Calculations on H interstitial in an amorphous In-Nb mixed oxide (In:Nb = 5:1 by moles of metal) (averaged over sites, E_F = CBM, ½H2 reference) with DD-PBE0 (remark: a learned potential made the glass; not checked against measurements; single trapped electrons weren't searched, and may be lower in hybrids) yield a defect formation energy, q = +1 of -0.34 eV and a defect formation energy ΔE_f(q = -1) with q = -1 limited to hydride geometries of 0.67 eV.
With RPBE//rev-vdW-DF2, we obtain for an atom of carbon bound to the aluminum-terminated (100) face of RuAl already covered with 11.2 CO units per square nanometer (slab cell with a surface area of 1.07 nm²) (remark: the same calculation in rev-vdW-DF2 missed its lab check on clean surfaces; an adsorbed state may be short-lived) a formation energy (reference species: CH4(g), H2(g)) of 3.70 eV and a coverage-induced change in adsorption energy from the clean surface (positive if weaker) of 1.02 eV.
With RPBE//rev-vdW-DF2, we obtain for atomic oxygen on Ru(10-15) with a preadsorbed 1,3-CHD coverage of 1.2 nm⁻² (1.69 nm² cell, chd: 1,3-cyclohexadiene) (remark: the same calculation in rev-vdW-DF2 missed its lab check on clean surfaces) a formation energy (reference species: H2O(g), H2(g)) of -0.49 eV.
With r²SCAN+rVV10//rev-vdW-DF2, we obtain for Hf/N-terminated HfN(100) with adsorbed HfHCl2 (remark: the same calculation in rev-vdW-DF2 missed its lab check) a formation energy referenced to solid Hf and gas-phase HCl and H2 of -5.55 eV.
With r²SCAN+rVV10//rev-vdW-DF2, we obtain for CH3C(C)(CH2)NH2 adsorbed on Pt(111) (remark: the same calculation in rev-vdW-DF2 missed its lab check) a formation energy referenced to gas-phase CH4, NH3 and H2 of 3.32 eV.
With r²SCAN, we obtain for interstitial-type N defect near the boundary of a SiO2 layer on Si3N4 (1.2 Å inside a-SiO2 from interface 1, coordinated by 1 N (q = +3) or 3 Si (q = -3), E_F = E_V of a-Si3N4, N2 molecule reference) (remark: one site in one model; the defect moves or rebonds away from this site; its depth differs with its charge; not checked against measurements) a formation energy (q = +1) of 2.70 eV and a formation energy (q = -1) of 3.60 eV.
Calculations on an As vacancy near the Al2O3/cation-terminated In0.5Ga0.5As(001) interface (7.9 Å into the In0.5Ga0.5As from interface 1, the upper cation-terminated (001) face of In0.5Ga0.5As against Al2O3, at a site bonded to 2 Ga + 2 In, Fermi level at the VBM of In0.5Ga0.5As, against grey As) with HISS (remark: one site in one model; not converged with the cell's size; not checked against measurements) yield a formation energy (q = -1) of 4.35 eV.
With r²SCAN, we obtain for one H₂O added to a-Ga-Zn-O (Ga:Zn = 5:1), either as a molecule or as 2 OH (at a site beside a void where it rests at charge 0 as a whole molecule, with O bonded to Ga at 2.05 Å, Fermi level at the conduction band minimum, against water vapour) (remark: a learned potential made the glass; not checked against measurements, and a related check on crystals missed; without dispersion; one site in one model; includes a lasting rearrangement of the glass) a defect formation energy, q = 0 of -0.57 eV.
Calculations on dmap adsorbed on Al/Cu-terminated η2-CuAl(001) (axes b < c < a) (dmap: 1-dimethylamino-2-propoxide) with rev-vdW-DF2 (remark: this method missed its lab check) yield an energy of formation from CH4(g), H2O(g), NH3(g) and H2(g) of 2.14 eV.
Calculations on atomic H adsorbed on Si-terminated NiSi2(111) precovered with 15.6 Si per nm² (1.15 nm² cell) with optB88-vdW//rev-vdW-DF2 (remark: the same calculation in rev-vdW-DF2 missed its lab check on clean surfaces) yield a H2(g)-referenced formation energy of -0.17 eV and a coverage-induced change in adsorption energy from the clean surface (positive if weaker) of 0.14 eV.
With HSE06, we obtain for O interstitial in an amorphous In-Ga mixed oxide (In:Ga = 2:1 by moles of metal) (where, in charge state 0, a peroxide bond joins an O bound to Ga (2.07 Å) and In (2.31, 2.55 Å) with an O bound to In (2.14, 2.19 Å), E_F at the conduction band bottom, referenced to half the energy of O2) (remark: a learned potential made the glass; not checked against measurements, and a related check on crystals missed; one site in one model) a defect formation energy, q = -2 of -0.68 eV.
Calculations on rhodium cyclopentadienyl cyclo-CH2CH2CHCHCH2CHCHCH adsorbate on the Rh(100) surface with r²SCAN+rVV10//rev-vdW-DF2 (remark: the same calculation in rev-vdW-DF2 missed its lab check; an adsorbate's ring lies on the surface, and has nearly left its metal) yield a formation energy referenced to solid Rh and gas-phase CH4 and H2 of 11.74 eV.
With rev-vdW-DF2, we obtain for Ir(CH2CH)(acac) adsorbed on Ir(100) (acac: acetylacetonate) (remark: this method missed its lab check) a ΔE_f [Ir(s), CH4(g), H2O(g), H2(g) reference] of 5.51 eV.
Calculations on interstitial hydrogen near the HfSiO4/Si(001) heterointerface (0.1 Å into the Si from interface 1, the upper (001) face of Si against HfSiO4, bonded to 1 O at charge +1, bonded to 1 Si at charge -1, Fermi level at the VBM of Si, against H2 molecules) with HSE06 (remark: one site in one model; its rebonding leaves an atom further out short of a bond; not checked against measurements) yield a formation energy (q = 0) of 1.37 eV.
Calculations on atomic O adsorbed on Mo(321) precovered with 1.2 C6H6 per nm² (1.67 nm² cell) with rev-vdW-DF2 (remark: this method missed its lab check on clean surfaces) yield a formation energy (reference species: H2O(g), H2(g)) of -1.97 eV.
With r²SCAN, we obtain for Zn_Hf defect near the interface between amorphous HfO2 and the amorphous InGaZn4O7 beneath it (depth 5.9 Å in a-HfO2 from interface 1, CN(O) = 6, E_F at the a-InGaZn4O7 VBM, chemical potentials from hcp Zn and hcp Hf) (remark: one site in one model; includes a wider rearrangement of the stack; not converged with the cell's size; not checked against measurements) a formation energy (q = 0) of 9.44 eV.
Calculations on IrCl(CO) on IrSi(011) (axes b < a < c), Si termination, precovered with 2.5 Cl per nm² (slab cell with a surface area of 1.57 nm²) with rev-vdW-DF2 (remark: this method missed its lab check on clean surfaces; an adsorbed state may be short-lived) yield a formation energy E_f with respect to solid iridium and gaseous CH4, H2O, HCl and H2 of 0.49 eV and a coverage-induced change in adsorption energy from the clean surface (positive if weaker) of 0.06 eV.
Calculations on CH2C(O)CHCCH* on Al/Ir-terminated IrAl(110) precovered with 11.7 Al*/nm² (slab cell with a surface area of 1.02 nm²) with optB88-vdW//rev-vdW-DF2 (remark: the same calculation in rev-vdW-DF2 missed its lab check on clean surfaces; the surface itself rearranges) yield a formation energy referenced to gas-phase CH4, H2O and H2 of 3.88 eV and a coverage-induced change in adsorption energy from the clean surface (positive if weaker) of -1.23 eV.
With HSE06, we obtain for Ga_Hf defect near the interface between amorphous HfO2 and the amorphous InGaZnO4 beneath it (5.9 Å into the amorphous HfO2 from interface 2, at a site bonded to 7 O, Fermi level at the VBM of amorphous InGaZnO4, against α-Ga and hcp Hf) (remark: one site in one model; a hybrid's energy for a metal is a doubtful reference; not checked against measurements) a formation energy (q = +1) of 5.30 eV, a formation energy (q = 0) of 7.35 eV and a formation energy (q = -1) of 8.43 eV.
With r²SCAN, we obtain for an O vacancy near the interface of amorphous ZrO2 on amorphous SiO2 (5.7 Å into the amorphous ZrO2 from interface 2, at a site bonded to 3 Zr, Fermi level at the VBM of amorphous ZrO2, against O2 molecules) (remark: one site in one model; a lower structure may be missing; not checked against measurements) a formation energy (q = +2) of 0.83 eV.
Calculations on interstitial H near the interface of amorphous SiO2 on monolayer MoS2 (0.4 Å into the monolayer MoS2 from interface 1, bonded to 1 O at charge +1, bonded to 1 S at charge -1, Fermi level at the VBM of monolayer MoS2, against H2 molecules) with HSE06+D3(BJ) (remark: one site in one model; includes a wider rearrangement of the stack; its depth differs with its charge; not checked against measurements) yield a formation energy (q = +1) of -0.32 eV.
With HISS, we obtain for V_Ge near the SiO2/Si0.25Ge0.75(001) interface (Si0.25Ge0.75 strain-relaxed) (interface 2, 2.1 Å on the Si0.25Ge0.75 side, 2 Ge + 2 Si coordination at the site, E_F = E_V of Si0.25Ge0.75, vs. Ge) (remark: one site in one model; the carrier is trapped on other atoms nearby; not converged with the cell's size; not checked against measurements) a formation energy (q = -1) of 3.68 eV and a formation energy (q = -2) of 4.49 eV.
Calculations on self-trapped holes (a peroxide at charge +2) in amorphous In-Ga oxide (In:Ga = 1:5) (on atoms within a few Å of an O site at the top of the valence band, originally bonded to Ga at 1.85 Å, Ga at 1.90 Å, In at 2.23 Å, Fermi level at the conduction band minimum, against the perfect film) with DD-PBE0 (remark: a learned potential made the glass; not checked against measurements, and a related check on crystals missed; one site in one model) yield a defect formation energy, q = +2 of 5.58 eV.
Calculations on O_i near the SiO2/4H-SiC interface on the polar c-plane faces (3.1 Å into the amorphous SiO2 from interface 1, the Si face, (0001), of 4H-SiC against SiO2, bonded to 1 O + 1 Si at charge 0, bonded to 2 Si at charge -2, Fermi level at the VBM of 4H-SiC, against O2 molecules) with HISS (remark: one site in one model; not checked against measurements) yield a formation energy (q = 0) of 1.85 eV, a formation energy (q = -1) of 4.05 eV and a formation energy (q = -2) of 5.43 eV.